formula; space group; case; theory; remark; surface energy γ [J/m2]
orthorhombic Al2Se3; Imm2, no. 44; (1 1 0) face, 10.9 Å film; PET-OMat-S (machine-learned potential); -; 0.34
hexagonal Co3IrNb2; P63/mmc, no. 194; (10-10) face, 8.2 Å film; HSE12s; doubtful: it includes the strain energy of another functional's geometry; 2.70
Ca2Ir2Al3; C2/m; (001) surface, 12.8 Å film; r2SCAN+rVV10; -; 1.48
Co8Al; I4/mmm; (110) surface, 10.5 Å film; r2SCAN+rVV10; doubtful: it includes the strain energy of another functional's geometry; 2.87
tetragonal CaBa8; I4/mmm, no. 139; (0 0 1) face, 9.4 Å film; r²SCAN; -; 0.33
tetragonal Hf2Si; I4/mcm, no. 140; (1 0 0) face, 6.5 Å film; GGA-PBEsol; -; 2.82
monoclinic HgPbBaO2Br2; Cm, no. 8; (0 1 0) face, 6.2 Å film; GGA-PBEsol; -; 0.40
monoclinic ZrSc5P6; C2/m, no. 12; (0 1 0) face, 11.1 Å film; GGA-PBEsol; -; 1.69
orthorhombic PdSr3Ba2; Immm, no. 71; (1 0 0) face, 8.8 Å film; r²SCAN; -; 0.46
ZrNbNiP; P21/m; (010) surface, 5.3 Å film; r2SCAN+rVV10; -; 2.63
monoclinic SnAg2Ba2; C2/c, no. 15; (0 1 0) face, 6.3 Å film; BLYP+D3; doubtful: it includes the strain energy of another functional's geometry; 0.99
rhombohedral CuAg2Co; R3m, no. 160; (11-20) face, 8.1 Å film; EAM (force field); -; 1.23
AuCu5Sn6; R-3; (11-20) surface, 7.2 Å film; r²SCAN; -; 0.85
hexagonal Ni3Co4; P63/m, no. 176; (0001) face, 5.9 Å film; HSE; doubtful: it includes the strain energy of another functional's geometry; 1.68
tetragonal NbY4N5; I4, no. 79; (1 1 0) face, 5.3 Å film; LDA; doubtful: it includes the strain energy of another functional's geometry; 2.21
Zr3Pt2AuAl3; P-62m; (10-10) surface, 5.9 Å film; r2SCAN+SOC; -; 2.13
TlGeSbBr6; P312; (11-20) surface, 14.3 Å film; GGA-PBEsol; -; 0.13
hexagonal InAu2Y; P63/mmc, no. 194; (10-10) face, 12.2 Å film; GGA-PBEsol; -; 1.40
orthorhombic MoV3; Cmcm, no. 63; (0 0 1) face, 6.4 Å film; GGA-PBEsol; -; 2.85
tetragonal Cd2BeSeTe2; I-4m2, no. 119; (1 0 0) face, 4.2 Å film; MS0; -; 0.24
trigonal Zr2S; P-3m1, no. 164; (11-20) face, 14.1 Å film; r2SCAN+SOC; -; 1.74
tetragonal Ni5ZrSc4; P4/mmm, no. 123; (1 0 1) face, 6.1 Å film; HSE12s; doubtful: it includes the strain energy of another functional's geometry; 1.77
MgZn3Te4; P3m1; (11-20) surface, 6.5 Å film; GGA-PBEsol; -; 0.31
YTi2Rh3; P4/mmm; (110) surface, 8.7 Å film; GGA-PBEsol; -; 1.69